| Compound | Space group | Case | Method | ⁷³Ge NQCC (eQV_zz/h) [MHz] | Voronoi spin population of the atom [electrons] |
|---|---|---|---|---|---|
| rutile GeO2 | #136 | ruthenium dopant on a germanium site, charge 0, spin 1, about D2h symmetry, nucleus: Ge with 6 O at 1.86 to 1.92 Å, 2.91 Å from the atom with the most spin, mean of 2 alike | PBEsol on HSE06 geometries | -20.9 | -0.002 |